{"formula": "Li₅AgV₂S₆Se₂", "sg": "Cm, No. 8", "xc": "HSEsol", "remark": "doubtful: it includes the strain energy of another functional's geometry", "energy of mixing ΔE_mix (reference states: Ag₃VS₃Se and Li₃VS₃Se, both in space group R3m) [meV per atom]": -6.512}